Al2CN2O2 (P63/mmc) by WC => harmonic average of the effective mass of holes over crystal directions 1.394 m₀
Hf2ThO3I6 (Cm) by r²SCAN+D3(BJ) => harmonic average of the effective mass of holes over crystal directions 0.435 m₀, ω_max(Γ) of the simulation cell 470.9 cm-1, E_mix (ref. ThOI2 and HfOI2, both R3m) 18.20 meV/atom
SrCa3Ge2O8 (Pm) by PBEsol+D3(BJ) => harmonic average of the effective mass of holes over crystal directions 2.148 m₀
rock-salt SrO (Fm-3m), under an applied pressure of 4 GPa by AM05 (remark: doubtful) => harmonic average of the effective mass of holes over crystal directions 0.818 m₀
MgHgS2 (C2/m) by r²SCAN-L (remark: doubtful) => harmonic average of the effective mass of holes over crystal directions 0.760 m₀
Sr6STeSe4 (C2/m) by DFT-r2SCAN => harmonic average of the effective mass of holes over crystal directions 0.482 m₀
Ba2PbGeO6 (P21) by DFT-HSE06 (remark: doubtful) => harmonic average of the effective mass of holes over crystal directions 3.857 m₀
Ga3Al2P3As2 (R3m) by DFT-r2SCAN => harmonic average of the effective mass of holes over crystal directions 0.246 m₀
ScYTa2O8 (P2) by DFT-PBEsol (remark: doubtful) => harmonic average of the effective mass of holes over crystal directions 2.644 m₀
Ga2S5 (C2/m) by r²SCAN+rVV10 (remark: doubtful) => harmonic average of the effective mass of holes over crystal directions 0.896 m₀
Na2MnSnSe4 (I-4) by DFT-PBEsol => harmonic average of the effective mass of holes over crystal directions 7.311 m₀, largest single-site spin moment (m_max) 4.113 μB
SnZnSe2 (R3m) by rev-vdW-DF2 => harmonic average of the effective mass of holes over crystal directions 0.351 m₀, Hill-averaged shear modulus G_H 13.71 GPa, Young's modulus (Voigt–Reuss–Hill average) 34.88 GPa, elastic stiffness constant C11 71.37 GPa, elastic stiffness constant C12 23.94 GPa